{"formula": "Y3InN2", "sg": "P63/mmc", "case": "(10-11) surface", "xc": "r2SCAN+rVV10", "surface energy [J m⁻²]": 1.44}
{"formula": "monoclinic CuHgInTe3 (copper mercury indium telluride)", "sg": "Cm", "case": "(20-1) surface", "xc": "r2SCAN+rVV10", "surface energy [J m⁻²]": 0.42}
{"formula": "tetragonal Fe-Co compound Fe8Co", "sg": "I4/mmm", "case": "(100) surface", "xc": "r2SCAN meta-GGA", "surface energy [J m⁻²]": 2.46}
{"formula": "monoclinic lithium ruthenate (Li2RuO3)", "sg": "C2/m", "case": "(021) surface", "xc": "r2SCAN meta-GGA", "surface energy [J m⁻²]": 1.23}
{"formula": "CsCl-type yttrium antimonide", "sg": "Pm-3m", "case": "(110) surface", "xc": "r2SCAN+rVV10", "remark": "perhaps lowered by a distortion", "surface energy [J m⁻²]": 0.67}
{"formula": "Mn2Pt5Ge", "sg": "Pbam", "case": "(010) surface", "xc": "r2SCAN meta-GGA", "surface energy [J m⁻²]": 1.65}
{"formula": "rhombohedral Ba-Mg-Au compound Ba12MgAu7", "sg": "R-3", "case": "(11-20) surface", "xc": "r2SCAN meta-GGA", "surface energy [J m⁻²]": 0.39}
{"formula": "orthorhombic HoGeSi", "sg": "Cmcm", "case": "(151) surface", "xc": "DFT-LDA", "surface energy [J m⁻²]": 1.18}
{"formula": "Ti2PbC", "sg": "P63/mmc", "case": "(10-12) surface", "xc": "r2SCAN+rVV10", "surface energy [J m⁻²]": 1.82}
{"formula": "Ho3AlC3", "sg": "Pmma", "case": "(101) surface", "xc": "r2SCAN+rVV10", "surface energy [J m⁻²]": 1.55}
{"formula": "tetragonal Rb4OI2", "sg": "I4/mmm", "case": "(100) surface", "xc": "r2SCAN meta-GGA", "surface energy [J m⁻²]": 0.18}
{"formula": "monoclinic barium orthotitanate (Ba2TiO4)", "sg": "P2_1/c", "case": "(102) surface", "xc": "r2SCAN meta-GGA", "surface energy [J m⁻²]": 0.71}
{"formula": "hexagonal AlHf4C2N", "sg": "P6_3mc", "case": "(10-10) surface", "xc": "r2SCAN meta-GGA", "surface energy [J m⁻²]": 1.90}
{"formula": "tetragonal Ti3Co5B2 (titanium cobalt boride)", "sg": "P4/mbm", "case": "(100) surface", "xc": "r2SCAN meta-GGA", "surface energy [J m⁻²]": 2.83}
{"formula": "hexagonal LaVGe3 (lanthanum vanadium germanide)", "sg": "P6_3/mmc", "case": "(11-20) surface", "xc": "DFT (PBEsol)", "surface energy [J m⁻²]": 1.32}
{"formula": "Ti2SiAs3", "sg": "P-4m2", "case": "(110) surface", "xc": "r2SCAN meta-GGA", "surface energy [J m⁻²]": 1.09}
{"formula": "hexagonal Sm2RhGe3 (samarium rhodium germanide)", "sg": "P6/mmm", "case": "(11-21) surface", "xc": "r2SCAN meta-GGA", "surface energy [J m⁻²]": 1.22}
{"formula": "orthorhombic Mn3Al2B2 (manganese aluminum boride)", "sg": "Cmmm", "case": "(151) surface", "xc": "r2SCAN meta-GGA", "surface energy [J m⁻²]": 2.06}
{"formula": "monoclinic HfZrCoAs (hafnium zirconium cobalt arsenide)", "sg": "P2_1/m", "case": "(001) surface", "xc": "r2SCAN meta-GGA", "surface energy [J m⁻²]": 1.86}
{"formula": "löllingite-type ruthenium diarsenide", "case": "(010) surface", "xc": "r2SCAN meta-GGA", "surface energy [J m⁻²]": 1.44}
{"formula": "α-bismuth ferrite", "case": "(01-12) surface", "xc": "r2SCAN+U+rVV10", "surface energy [J m⁻²]": 0.92}
{"formula": "monoclinic Ru-Rh-Pt compound RuRh16Pt7", "sg": "Cm", "case": "(010) surface", "xc": "r2SCAN meta-GGA", "surface energy [J m⁻²]": 2.50}
{"formula": "orthorhombic ZrMoSi (zirconium molybdenum silicide)", "sg": "Pnma", "case": "(102) surface", "xc": "r2SCAN meta-GGA", "surface energy [J m⁻²]": 2.56}
{"formula": "rhombohedral Fe-Co compound FeCo6", "sg": "R-3", "case": "(10-11) surface", "xc": "r2SCAN meta-GGA", "surface energy [J m⁻²]": 2.71}